crystal, space group, system, functional, result
InAlPAs, R3m, +1% biaxial strain in the (0001) plane, GFN1-xTB (tight binding), "strain energy 1.754 meV/atom; average in-plane normal stress (+ tensile, − compressive) 1.180 GPa"
Cd5HgZn2Se8, P3m1, -, r²SCAN, atomic volume 27.4 Å³ per atom